Simulation summary

Within r²SCAN+rVV10, lithium protactinium plutonium chloride (Li2PaPuCl8) (P-1) is found to have a net spin moment of 0.58 μB/atom.
Within r2SCAN, Yb8Cl17 (C2/c) is found to have a DOS(EF) of 0.92 per eV per atom.
thallium yttrium neptunium selenide (Tl3Y3NpSe8) (R-3m) was studied in r²SCAN+rVV10, where its distance to the convex hull equals 22 meV per atom, its cohesive energy equals 4.70 eV atom⁻¹, its ρ_calc equals 6.38 g/cm3 and its formation energy per atom including spin-orbit coupling equals -1.560 eV atom⁻¹.
Ir2TiGa intermetallic (I4/mmm) was studied in r2SCAN, where its bandgap calculated with spin–orbit coupling (SOC) equals 0.00 eV.
Within r2SCAN, ScNbFe4 intermetallic (F-43m) (remark: metallic, and in good metals electrons carry most of the heat) is found to have a B/G ratio of 1.57, a longitudinal acoustic velocity of 5.95 km s⁻¹, a S-wave velocity VS of 3.50 km s⁻¹, a mean sound velocity vm of 3.87 km s⁻¹, a Debye temperature of 478 K and a minimum lattice thermal conductivity of 1.2 W/m·K.
YPt4CuGa2 intermetallic (R-3m) was studied in r2SCAN, where its stiffness matrix element C11 equals 253 GPa, its stiffness matrix element C12 equals 153 GPa, its stiffness matrix element C13 equals 110 GPa, its stiffness matrix element C33 equals 154 GPa, its stiffness matrix element C44 equals 44.7 GPa and its stiffness matrix element C14 equals -18.0 GPa.
cobalt nickel silicide (Co3NiSi8) (Pm-3m) was studied in r2SCAN, where its avg. Bader charge (Co) equals -1.13 e, its avg. Bader charge (Ni) equals -1.12 e and its avg. Bader charge (Si) equals 0.56 e.
Within r2SCAN, Zr4AgAuN2 (Amm2) is found to have a bulk modulus K of 165 GPa.
Within r2SCAN, SrPbCdO2Cl2 (Cm) is found to have a me*[010] of 0.59 m_0, an electron m* at 4° relative to the a axis of 0.87 m_0 and a me* at 4° from the ab-plane normal of 5.9 m_0.
Sc2Rh4InGa (P4/mmm) was studied in r2SCAN, where its stiffness matrix element C11 equals 288 GPa, its stiffness matrix element C12 equals 106 GPa, its stiffness matrix element C13 equals 125 GPa, its stiffness matrix element C33 equals 270 GPa, its stiffness matrix element C44 equals 91.6 GPa and its stiffness matrix element C66 equals 79.1 GPa.
HfVRh6 intermetallic (P4/mmm) was studied in r2SCAN, where its shortest Rh–Rh distance equals 2.63 Å, its dNN(V–Rh) equals 2.67 Å and its dNN(Hf–Rh) equals 2.73 Å.
Within r2SCAN, yttrium titanium aluminum nitride (Y2Ti4Al3N3) (C2/c) is found to have an Y 4d orbital occupancy per atom of 2.0, an occupied Y 4d band center relative to the Fermi level of -2.71 eV, a Ti 3d orbital occupancy per atom of 2.7, an occupied Ti 3d band center relative to the Fermi level of -2.49 eV, an Al 3p orbital occupancy per atom of 2.5 and an occupied Al 3p band center relative to the Fermi level of -2.91 eV.
Y8C3OSe4 (R-3m) was studied in r2SCAN, where its L* (CIELAB colour) equals 61, its a* equals -3, its b* coordinate in CIELAB colour space equals 3 and its CIELAB chroma C* equals 4.
calcium zirconium nitride (CaZr4N6) (Cmcm) was studied in r2SCAN, where its formation energy equals -1.79 eV atom⁻¹.
Within r2SCAN, zirconium niobium phosphide (ZrNbP) (Pnma) is found to have a free-carrier plasma energy without interband screening of 3.28 eV, a minimum principal-axis bare plasma energy ħω_p,min of 3.00 eV, a lowest plasmon energy of 19.69 eV, a percentage of solar radiation absorbed by an opaque slab of 44 %, a daylight transmittance of a 10 nm film of 20 % and a hyperbolic bandwidth of 0.00 eV.
RuRh3 intermetallic (P4/mmm) was studied in r2SCAN, where its stiffness matrix element C11 equals 569 GPa, its stiffness matrix element C12 equals 120 GPa, its stiffness matrix element C13 equals 203 GPa, its stiffness matrix element C33 equals 477 GPa, its stiffness matrix element C44 equals 208 GPa and its stiffness matrix element C66 equals 134 GPa.
C11H11F3O4 (C2) was studied in r²SCAN+rVV10, where its VB1–VB2 splitting equals 0.01 eV.
Within r2SCAN, Ti3AuAl2 intermetallic (P4/mmm) is found to have an intensity reflection coefficient at 450 nm of 51 %, an intensity reflection coefficient at 550 nm of 51 %, an intensity reflection coefficient at 633 nm of 51 % and an intensity reflection coefficient at 650 nm of 51 %.
Within r²SCAN+rVV10 shifted to the HSE06 gap, rubidium potassium palladium selenide (RbKPdSe2) (Imm2) is found to have an a-axis refractive index at 589 nm of 3.24, an index of refraction along b at a wavelength of 589 nm of 2.71 and a refractive index at 589 nm for light polarized along c of 2.07.
La2Pt4BiSb3 (P-4m2) was studied in r2SCAN, where its L* (CIELAB colour) equals 76, its a* equals -1, its b* coordinate in CIELAB colour space equals 4 and its CIELAB chroma C* equals 4.
Within r²SCAN+rVV10, As2Se2S (C2/m) is found to have a ∂Eg/∂p of -152 meV/GPa, a calculated change in band gap per unit volumetric strain of 2.60 eV, a calculated V(∂Eg^dir/∂V) of 2.68 eV and a K of 17.1 GPa.
LaRh2GeN (Cmcm) was studied in r2SCAN, where its hyperbolic bandwidth equals 0.00 eV and its mean ε2 over 800–2500 nm (interband only, no Drude term) equals 38.
Within r2SCAN, ordered Sr0.5Ca0.5CuSi (P-3m1) is found to have an absolute value of the nuclear quadrupole coupling constant of calcium of 1.17 MHz, a highest Ca NQR frequency of 0.251 MHz, an EFG Vzz (Cu) of 2.77 ×10²¹ V/m², a (Vxx − Vyy)/Vzz at the Cu site of 0.00, an absolute value of the nuclear quadrupole coupling constant of copper of 14.7 MHz and a highest Cu NQR frequency of 7.36 MHz.
Within r²SCAN+rVV10, barium titanium sulfide (Ba3TiS5) (I4/mcm) is found to have a ∂Eg/∂p of -32.5 meV/GPa, a calculated change in band gap per unit volumetric strain of 1.43 eV, a calculated V(∂Eg^dir/∂V) of 1.43 eV and a K of 44.1 GPa.